Computed values

Compound & Case & Functional & Remark & Cation Bader charge averaged over cation layer 1 on both sides (layer 1 = outermost) [e] & Cation Bader charge averaged over cation layer 2 on both sides (layer 1 = outermost) [e] & Cation Bader charge averaged over cation layer 3 on both sides (layer 1 = outermost) [e] \\
\hline
freestanding HfO$_{2}$ membrane with (001) faces and 6 cation layers, derived from the tetragonal P42/nmc polymorph & indexed on a 3.6 × 3.6 × 5.2 Å cell, at +1.5% biaxial strain, bare & r²SCAN+rVV10 & not checked against measurements; it may have no barrier to the lower form; only metastable & 2.58 & 2.64 & 2.66 \\